Computed values

CrMnCo4GaSn [P4/mmm] by DFT-r2SCAN (remark: the magnetic order is undecided) → net moment 1.06 μB per atom
SbSiTe3 [R-3], temperature: 600, bands: hse06, carriers: holes, doping: 19 by strained cells' stresses (r2SCAN+rVV10) → longitudinal modulus, as AMSET was given it 44 GPa